Simulation summary

cubic Sr2CaWO6 by r²SCAN => dE_g/dP 12.8 meV/GPa, theoretical band gap volume deformation potential -1.66 eV, theoretical direct-gap volume deformation potential aV -1.78 eV, K 130 GPa
C10H8Cl2Cu2N2 [P21/c] by r²SCAN+rVV10 => dE_g/dP 41.8 meV/GPa, theoretical band gap volume deformation potential -0.78 eV, theoretical direct-gap volume deformation potential aV -0.51 eV, K 18.7 GPa
thortveitite-type Mn2P2O7 [C2/m] by r²SCAN+U => dE_g/dP -0.9 meV/GPa, theoretical band gap volume deformation potential 0.12 eV, theoretical direct-gap volume deformation potential aV 0.13 eV, volume scaling exponent of the magnetic moment 0.04, K 124 GPa
triclinic C12H24N2O6S2V [P1] by r²SCAN+rVV10 => dE_g/dP -48.1 meV/GPa, theoretical band gap volume deformation potential 0.63 eV, theoretical direct-gap volume deformation potential aV 0.59 eV, K 13.1 GPa
rhombohedral ScIn2AlO6 [R3] by r²SCAN => dE_g/dP 27.0 meV/GPa, theoretical band gap volume deformation potential -5.04 eV, theoretical direct-gap volume deformation potential aV -5.04 eV, K 186 GPa
trigonal BaPdTeO6 [P312] by r²SCAN => dE_g/dP 24.4 meV/GPa, theoretical band gap volume deformation potential -2.33 eV, theoretical direct-gap volume deformation potential aV -2.34 eV, K 95.7 GPa
zinc-blende AlP [F-43m] by r²SCAN => dE_g/dP -19.8 meV/GPa, theoretical band gap volume deformation potential 1.79 eV, theoretical direct-gap volume deformation potential aV -9.16 eV, K 90.4 GPa; vs observed: bulk modulus = 95 GPa
triclinic NbS2BrCl [P-1] by r²SCAN+rVV10 => dE_g/dP -44.3 meV/GPa, theoretical band gap volume deformation potential 1.04 eV, theoretical direct-gap volume deformation potential aV 0.98 eV, K 23.5 GPa
LaAs3O9 [C2221] by r²SCAN => dE_g/dP 30.6 meV/GPa, theoretical band gap volume deformation potential -1.74 eV, theoretical direct-gap volume deformation potential aV -1.75 eV, K 57.1 GPa
Cs4Bi2MnCl12 [R-3m] by r²SCAN+U+rVV10 => dE_g/dP -74.0 meV/GPa, theoretical band gap volume deformation potential 1.50 eV, volume scaling exponent of the magnetic moment 0.00, K 20.3 GPa
rhombohedral CaYPS [R3m] by r²SCAN => dE_g/dP -46.7 meV/GPa, theoretical band gap volume deformation potential 3.29 eV, theoretical direct-gap volume deformation potential aV 2.68 eV, K 70.5 GPa
tetragonal RhTaO4 [I41md] by r²SCAN => dE_g/dP 6.8 meV/GPa, theoretical band gap volume deformation potential -1.69 eV, theoretical direct-gap volume deformation potential aV -1.52 eV, K 250 GPa
orthorhombic Ca5Zr3F22 [P21212] by r²SCAN => dE_g/dP 10.2 meV/GPa, theoretical band gap volume deformation potential -0.92 eV, theoretical direct-gap volume deformation potential aV -0.88 eV, K 90.6 GPa
tetragonal TlSn2Br5 [I4/mcm] by r²SCAN+rVV10 => dE_g/dP -73.0 meV/GPa, theoretical band gap volume deformation potential 1.35 eV, theoretical direct-gap volume deformation potential aV 2.44 eV, K 18.6 GPa
CrPSe4 [C2/m] by r²SCAN+rVV10 => dE_g/dP -33.6 meV/GPa, theoretical band gap volume deformation potential 0.82 eV, theoretical direct-gap volume deformation potential aV 0.82 eV, volume scaling exponent of the magnetic moment 0.17, K 24.5 GPa
triclinic C11H10BrN3O [P-1] by r²SCAN+rVV10 => dE_g/dP -144 meV/GPa, theoretical band gap volume deformation potential 1.78 eV, theoretical direct-gap volume deformation potential aV 1.82 eV, K 12.4 GPa
triclinic ScHfV2O6 [P1] by r²SCAN+U => dE_g/dP -7.2 meV/GPa, theoretical band gap volume deformation potential 1.36 eV, theoretical direct-gap volume deformation potential aV 1.34 eV, volume scaling exponent of the magnetic moment 0.22, K 189 GPa
Ba3Al2N4 [Pnna] by r²SCAN => dE_g/dP 29.5 meV/GPa, theoretical band gap volume deformation potential -2.45 eV, theoretical direct-gap volume deformation potential aV -2.05 eV, K 83.0 GPa
monoclinic Er2CuB4O10 [P21/c] by r²SCAN (remark: 4f levels left out; 4f moments left out) => dE_g/dP -7.2 meV/GPa, theoretical band gap volume deformation potential 1.49 eV, theoretical direct-gap volume deformation potential aV 1.30 eV, volume scaling exponent of the magnetic moment 0.10, K 208 GPa
trigonal SrMg5P4 [P-3m1] by r²SCAN => dE_g/dP -30.4 meV/GPa, theoretical band gap volume deformation potential 1.88 eV, theoretical direct-gap volume deformation potential aV 0.59 eV, K 61.7 GPa
orthorhombic Ba5HfN4F2 [Amm2] by r²SCAN => dE_g/dP 33.8 meV/GPa, theoretical band gap volume deformation potential -1.99 eV, theoretical direct-gap volume deformation potential aV -1.95 eV, K 59.0 GPa
beta-V2O5 by r²SCAN+rVV10 => dE_g/dP -11.5 meV/GPa, theoretical band gap volume deformation potential 0.51 eV, theoretical direct-gap volume deformation potential aV -0.05 eV, K 44.1 GPa; vs observed: V2O5 (Pmmn): bulk modulus = 50 GPa
monoclinic Li3NbO4 [P2/c] by r²SCAN => dE_g/dP 4.5 meV/GPa, theoretical band gap volume deformation potential -0.45 eV, theoretical direct-gap volume deformation potential aV -0.13 eV, K 98.8 GPa
orthorhombic AgPO3 [Pnma] by r²SCAN => dE_g/dP -122 meV/GPa, theoretical band gap volume deformation potential 1.48 eV, theoretical direct-gap volume deformation potential aV 1.48 eV, K 12.1 GPa
HfV2O7 [Pa-3] by r²SCAN => dE_g/dP 24.3 meV/GPa, theoretical band gap volume deformation potential -1.91 eV, theoretical direct-gap volume deformation potential aV -1.51 eV, K 78.7 GPa
orthorhombic NaClO4 [Pnma] by r²SCAN => dE_g/dP 221 meV/GPa, theoretical band gap volume deformation potential -3.79 eV, theoretical direct-gap volume deformation potential aV -3.86 eV, K 17.1 GPa
monoclinic Mg5P8 [C2/m] by r²SCAN => dE_g/dP 8.7 meV/GPa, theoretical band gap volume deformation potential -0.58 eV, theoretical direct-gap volume deformation potential aV -0.90 eV, K 66.8 GPa
LiMnFeF6 [P321] by r²SCAN+U => dE_g/dP -43.8 meV/GPa, theoretical band gap volume deformation potential 3.66 eV, theoretical direct-gap volume deformation potential aV 3.69 eV, volume scaling exponent of the magnetic moment 0.09, K 83.5 GPa
Mn2Ti3O8 [C2/m] by r²SCAN+U => dE_g/dP -17.9 meV/GPa, theoretical band gap volume deformation potential 2.73 eV, theoretical direct-gap volume deformation potential aV 2.84 eV, volume scaling exponent of the magnetic moment 0.07, K 152 GPa
KB3H8 [Cmcm] by r²SCAN => dE_g/dP -79.8 meV/GPa, theoretical band gap volume deformation potential 0.98 eV, theoretical direct-gap volume deformation potential aV 1.90 eV, K 12.3 GPa
orthorhombic CuB4O7 [Cmcm] by r²SCAN => dE_g/dP 3.7 meV/GPa, theoretical band gap volume deformation potential -0.79 eV, theoretical direct-gap volume deformation potential aV -0.12 eV, volume scaling exponent of the magnetic moment -0.02, K 215 GPa
triclinic C13H16N2O2S [P-1] by r²SCAN+rVV10 => dE_g/dP -19.3 meV/GPa, theoretical band gap volume deformation potential 0.22 eV, theoretical direct-gap volume deformation potential aV 0.21 eV, K 11.3 GPa